DFT (LDA) gives the (001) surface of AgCsTeS3 (No. 14) (8.2-Å-thick slab) a calculated band gap of 2.02 eV. When bulk AgCsTeS3 (β-KAgTeS3 type) is measured, the band gap is 2.4 eV.